According to GGA-PBEsol, a (010) slab of Ag2GeS3 [Imm2] (11.6-Å-thick slab) has a work function Φ of 5.12 eV.